DFT results

Within PET-OMAD-S (machine-learned potential), Sn2Ge3Si3 [Pm] (+1.2% biaxial strain in the (001) plane) is found to have a mean atomic volume of 24.8 Å³/atom.
Within PBEsol, SiC$_{7}$ [#215] (+0.8% biaxial strain in the (001) plane) is found to have a mean atomic volume of 6.9 Å³/atom.
CdZnSSe [#156] was studied in r2SCAN, where its mean atomic volume equals 24.0 Å³/atom.
half-Heusler TiPtGe [#216] was studied in AM05, where its mean atomic volume equals 17.4 Å³/atom.